[r²SCAN] fluorinated bixbyite In2O3(111), with 10.1 F per nm², recoil ejection of O from the surface, O bonded to 4 In atoms of the slab and 2.36 Å lower than the highest atom, initial velocity along the outward normal, 1.78 nm² supercell, T = 0 K: average O-In bond length to the surface before the kick = 2.20 Å, Bader charge on the kicked O atom before the kick = -1.24 e, average Bader charge on the bonded In neighbours prior to recoil = 1.97 e